Simulation summary

VSe2, sheet, on the lattice of NbSe2 / DFT (PBE) / mean nearest-neighbour (NN) spacing: 2.522 Å / thickness between the outermost atoms: 3.051 Å / average distance from the V site to its 6 nearest neighbors: 2.522 Å